DFT results

Rh<sub>3</sub>Ni<sub>3</sub>Ru<sub>2</sub>Al<sub>8</sub> [P4/mmm], +1% biaxial strain in the (001) plane by r²SCAN+SOC => volume per atom 12.9 Å3/atom
C<sub>3</sub>Cl<sub>6</sub> [P-1] by HSE06+D3(BJ) => calculated minimum direct band gap 4.543 eV
Co<sub>5</sub>NiO<sub>8</sub> [R3m] by DFT-r2SCAN => magnetization M 0.07 Bohr magnetons per atom
C<sub>6</sub>H<sub>12</sub>Se<sub>2</sub> [P-1], at 1.5 GPa by HSE06+D3 => lattice constant a 4.277 Å, unit-cell parameter b 9.232 Å, lattice parameter c 10.66 Å, theoretical density 2.122 g/cm³, average nearest-neighbor distance 1.183 Å, smallest first-neighbour distance of carbon 1.087 Å
Mn<sub>3</sub>GeTe<sub>4</sub> [I-42m] by PET-OMat-S (machine-learned potential) (remark: not the ground state) => VRH shear modulus G 10.55 GPa, Young's modulus (Voigt–Reuss–Hill average) 27.88 GPa, single-crystal elastic constant C11 39.01 GPa, single-crystal elastic constant C12 19.32 GPa, single-crystal elastic constant C13 19.72 GPa, single-crystal elastic constant C33 38.72 GPa
CuZnO2 [P3m1], +2% uniaxial strain along [1-100] by DFT-r2SCAN => lattice constant a 3.232 Å, lattice parameter c 5.225 Å, theoretical density 5.738 g/cm³, average nearest-neighbor distance 1.944 Å, smallest first-neighbour distance of zinc 1.950 Å, distance from zinc to the furthest atom in its first coordination sphere 2.009 Å
YFe<sub>2</sub>Sn<sub>2</sub> [I4/mmm] by PET-OMat-S (machine-learned potential) => volume per atom 20.5 Å3/atom
Ge<sub>6</sub>SSe<sub>3</sub>Te<sub>2</sub> [P3m1] by DFT-r2SCAN => calculated minimum direct band gap 0.769 eV